Computed values

According to r2SCAN+rVV10, SrGa2Te2Se2 (Cccm, #66) (at 300 K) has a lattice contribution to the thermal conductivity of 1.6 W/m·K, a lattice thermal conductivity κ_l in the absence of isotopic disorder of 1.6 W/m·K, a phonon thermal conductivity κ_ph in grains of size 100 nm of 1.2 W/m·K, a lattice thermal diffusivity of 1.2 mm²/s, a C_V of 1.33 MJ/(m³ K) and a specific-heat-weighted anharmonic phonon linewidth in percent of frequency of 1.7.
At the r2SCAN level, Cd2OS (I-42d, #122) (at 300 K) shows an a-axis lattice thermal conductivity of 5.4 W/m·K, a lattice thermal conductivity along [010] of 5.4 W/m·K and a κ_L along c of 4.9 W/m·K.